rutile IrO₂, -3% axial strain in the [110] direction by optB88-vdW => density of states within about 0.2 eV of the Fermi level 0.489 states/eV per atom, energy relative to the unstrained cell 14.77 meV/atom, uniaxial stress, positive in tension -14.93 GPa
gamma''-FeN, P = 6 GPa by DFT (PBEsol) (remark: doubtful) => density of states within about 0.2 eV of the Fermi level 0.668 states/eV per atom, mean Fermi velocity 3.609 10⁵ m/s
trigonal Al₂EuSi₂ (No. 164), +1.5% axial strain in the [0001] direction by DFT (PBE) (remark: doubtful) => density of states within about 0.2 eV of the Fermi level 0.612 states/eV per atom, spin polarisation near the Fermi level 77.18 %
trigonal As₂BaHgSr (No. 156) by LAK (remark: doubtful) => density of states within about 0.2 eV of the Fermi level 0.066 states/eV per atom
SnReS3Se (P3m1), +2.4% uniaxial strain along [0001], other dimensions held by optB86b-vdW => density of states within about 0.2 eV of the Fermi level 0.507 states/eV per atom
NiAs-type MoN (P63/mmc), +0.8% biaxial strain in the (11-20) plane by DFT (PBE) => density of states within about 0.2 eV of the Fermi level 0.474 states/eV per atom, mean Fermi velocity 6.909 10⁵ m/s
Hg2CuTi-type CoGeMn₂, +0.5% axial strain in the [001] direction by SCAN (remark: doubtful) => density of states within about 0.2 eV of the Fermi level 0.439 states/eV per atom, mean Fermi velocity 2.830 10⁵ m/s, spin polarisation near the Fermi level 97.78 %, largest spin moment on one atom 3.206 μB
ScNbNi2 (Pm), +2.4% uniaxial strain along [100] by DFT (PBEsol) => density of states within about 0.2 eV of the Fermi level 0.810 states/eV per atom, mean Fermi velocity 1.966 10⁵ m/s, energy relative to the unstrained cell 1.998 meV/atom, uniaxial stress, positive in tension 1.518 GPa